Calculated properties

the elementary step SiH3CH3* → CH3* + SiH3* over the Si termination of Mo3Si(110) covered by an additional 8.9 Si atoms per nm² (lateral cell area: 1.35 nm²) was studied in rev-vdW-DF2 (remark: the surface itself rearranges), where its breaking C-Si bond distance at the TS equals 2.17 angstrom, its abs(ν_imag) at the TS, rigid slab equals 269 1/cm, its net adsorbate charge at the transition state from Bader analysis equals -0.37 e and its ZPVE correction to the forward barrier height equals -0.03 eV.